First-principles data

Formula, Symmetry, Functional, Remark, Result
TiTa3Nb4, P4/mmm, PET-OMat-S (machine-learned potential), -, VRH shear modulus G 16.54 GPa; aggregate Young's modulus Y (VRH) 48.00 GPa; second-order elastic constant C11 185.6 GPa; second-order elastic constant C12 162.6 GPa; second-order elastic constant C13 143.3 GPa; second-order elastic constant C33 204.4 GPa
Al2Sn3SiO11, P1, SevenNet-0+D3(BJ) (machine-learned potential), -, VRH shear modulus G 17.94 GPa; aggregate Young's modulus Y (VRH) 46.44 GPa; highest zone-center phonon frequency of the computed cell 930.5 cm^-1; ν_VRH 0.294
In2BAl2Sb5, Imm2, DFT (PBEsol), -, VRH shear modulus G 28.10 GPa; aggregate Young's modulus Y (VRH) 71.77 GPa; ν_VRH 0.277; Vickers hardness (empirical model) 4.243 GPa; isotropic aggregate V_P 4.162 km/s; shear sound speed (polycrystalline) 2.311 km/s
Li2CaSe2, P-3m1, PET-OMat-S (machine-learned potential), -, VRH shear modulus G 28.30 GPa; aggregate Young's modulus Y (VRH) 68.81 GPa; second-order elastic constant C11 77.19 GPa; second-order elastic constant C12 21.50 GPa; second-order elastic constant C13 22.72 GPa; second-order elastic constant C33 75.00 GPa
In3Ge, I4/mmm, PET-OMat-S (machine-learned potential), doubtful: it relaxed to a cell whose proportions differ from the given one's by over 8%, VRH shear modulus G 14.13 GPa; aggregate Young's modulus Y (VRH) 38.51 GPa; second-order elastic constant C11 60.44 GPa; second-order elastic constant C12 39.84 GPa; second-order elastic constant C13 37.74 GPa; second-order elastic constant C33 68.59 GPa
ZrTiNi, P4/nmm, PET-OMat-S (machine-learned potential), -, VRH shear modulus G 39.75 GPa; aggregate Young's modulus Y (VRH) 107.6 GPa; second-order elastic constant C11 168.4 GPa; second-order elastic constant C12 92.48 GPa; second-order elastic constant C13 101.1 GPa; second-order elastic constant C33 174.0 GPa
Sm6ZnCu2Al3, Cmmm, PET-OMat-S (machine-learned potential), -, "VRH shear modulus G 23.24 GPa; aggregate Young's modulus Y (VRH) 61.41 GPa; highest zone-center phonon frequency of the computed cell 239.2 cm^-1; E_mix (ref. Sm2ZnAl and Sm2CuAl, both P4/mmm) 2.090 meV/atom; ν_VRH 0.321; isotropic aggregate V_P 3.597 km/s"
Ti4FeNi, P4/mmm, EAM (force field), -, VRH shear modulus G 36.69 GPa; aggregate Young's modulus Y (VRH) 100.0 GPa; second-order elastic constant C11 141.9 GPa; second-order elastic constant C12 114.1 GPa; second-order elastic constant C13 116.6 GPa; second-order elastic constant C33 124.4 GPa
CsRb2WO3F3, R3, DFT (PBEsol), -, VRH shear modulus G 13.67 GPa; aggregate Young's modulus Y (VRH) 36.14 GPa; second-order elastic constant C11 52.21 GPa; second-order elastic constant C12 27.32 GPa; second-order elastic constant C13 24.52 GPa; second-order elastic constant C33 47.74 GPa
Ta2NiIrPt2Zn2, C222, SevenNet-l3i5 (machine-learned potential), -, VRH shear modulus G 48.02 GPa; aggregate Young's modulus Y (VRH) 133.9 GPa; highest zone-center phonon frequency of the computed cell 205.3 cm^-1; ν_VRH 0.394; isotropic aggregate V_P 4.181 km/s; shear sound speed (polycrystalline) 1.750 km/s
Cd2HgZnTe4, Pm, Stillinger-Weber (force field), -, "VRH shear modulus G 18.93 GPa; aggregate Young's modulus Y (VRH) 49.85 GPa; highest zone-center phonon frequency of the computed cell 253.5 cm^-1; E_mix (ref. Cd3ZnTe4 and Hg3ZnTe4, both Amm2) -0.027 meV/atom; ν_VRH 0.317; isotropic aggregate V_P 3.320 km/s"
TiNbSb, I4mm, MACE-MPA-0 (machine-learned potential), -, VRH shear modulus G 68.97 GPa; aggregate Young's modulus Y (VRH) 179.1 GPa; second-order elastic constant C11 207.9 GPa; second-order elastic constant C12 133.0 GPa; second-order elastic constant C13 94.67 GPa; second-order elastic constant C33 272.4 GPa
Cd2Hg3Zn3S8, P3m1, DFT (PBEsol), -, VRH shear modulus G 20.43 GPa; aggregate Young's modulus Y (VRH) 55.45 GPa; second-order elastic constant C11 87.60 GPa; second-order elastic constant C12 50.02 GPa; second-order elastic constant C13 47.51 GPa
chalcopyrite-type LiPN2, -, PET-OMAD-S (machine-learned potential), -, VRH shear modulus G 98.83 GPa; aggregate Young's modulus Y (VRH) 237.8 GPa; second-order elastic constant C11 257.6 GPa; second-order elastic constant C12 16.97 GPa; second-order elastic constant C13 113.4 GPa; second-order elastic constant C33 208.1 GPa
MgHfPd2, Fm-3m, PET-OMAD-S (machine-learned potential), -, VRH shear modulus G 43.12 GPa; aggregate Young's modulus Y (VRH) 116.7 GPa; second-order elastic constant C11 171.3 GPa; second-order elastic constant C12 112.2 GPa; second-order elastic constant C44 55.55 GPa; ν_VRH 0.353
Y3CuS6, P-1, MACE-MPA-0 (machine-learned potential), -, VRH shear modulus G 21.43 GPa; aggregate Young's modulus Y (VRH) 57.58 GPa; ν_VRH 0.343; isotropic aggregate V_P 4.829 km/s; shear sound speed (polycrystalline) 2.359 km/s; Debye characteristic temperature from elastic data 279.3 K
MgAg2Zn, Fm-3m, PET-OMAD-S (machine-learned potential), -, VRH shear modulus G 24.98 GPa; aggregate Young's modulus Y (VRH) 68.31 GPa; second-order elastic constant C11 94.33 GPa; second-order elastic constant C12 81.58 GPa; second-order elastic constant C44 56.32 GPa; ν_VRH 0.367
MgAuAl4, C2/m, MACE-MPA-0 (machine-learned potential), -, VRH shear modulus G 13.75 GPa; aggregate Young's modulus Y (VRH) 38.95 GPa; ν_VRH 0.416; isotropic aggregate V_P 4.253 km/s; shear sound speed (polycrystalline) 1.609 km/s; Debye characteristic temperature from elastic data 210.7 K
Rb5NaO2Te, P4/mmm, SevenNet-l3i5 (machine-learned potential), -, VRH shear modulus G 7.50 GPa; aggregate Young's modulus Y (VRH) 19.50 GPa; second-order elastic constant C11 29.16 GPa; second-order elastic constant C12 8.21 GPa; second-order elastic constant C13 11.37 GPa; second-order elastic constant C33 26.53 GPa
Ti6InBi, Pm-3, PET-OMAD-S (machine-learned potential), -, VRH shear modulus G 28.67 GPa; aggregate Young's modulus Y (VRH) 78.96 GPa; second-order elastic constant C11 183.6 GPa; second-order elastic constant C12 68.58 GPa; second-order elastic constant C44 17.27 GPa; ν_VRH 0.377
RbScC2O6, R-3, DFT (PBEsol), -, VRH shear modulus G 22.48 GPa; aggregate Young's modulus Y (VRH) 57.92 GPa; second-order elastic constant C11 136.3 GPa; second-order elastic constant C12 35.21 GPa; second-order elastic constant C13 34.65 GPa
Al5N3P2, R-3m, PET-OMAD-S (machine-learned potential), -, VRH shear modulus G 81.42 GPa; aggregate Young's modulus Y (VRH) 210.8 GPa; second-order elastic constant C11 236.8 GPa; second-order elastic constant C12 133.1 GPa; second-order elastic constant C13 116.9 GPa; second-order elastic constant C33 349.8 GPa
Ag2In2SeS3, C2, PET-OMat-S (machine-learned potential), -, "VRH shear modulus G 15.74 GPa; aggregate Young's modulus Y (VRH) 42.71 GPa; highest zone-center phonon frequency of the computed cell 292.2 cm^-1; E_mix (ref. AgInSe2 and AgInS2, both I-42d) 1.889 meV/atom; ν_VRH 0.357; isotropic aggregate V_P 3.784 km/s"
CuSiBiS, R3m, DFT (PBEsol), -, VRH shear modulus G 26.32 GPa; aggregate Young's modulus Y (VRH) 68.81 GPa; second-order elastic constant C11 111.7 GPa; second-order elastic constant C12 44.68 GPa; second-order elastic constant C13 27.73 GPa; second-order elastic constant C33 112.0 GPa